[r2SCAN] monoclinic Si2Sr3Zn4 [C2/m], at 1.5 GPa: cell parameter a = 11.55 Å, b = 4.289 Å, lattice parameter c = 8.705 Å, ρ = 4.566 g/cm^3, ⟨dNN⟩ = 2.732 Å, shortest Si–neighbor distance in the first coordination shell = 2.452 Å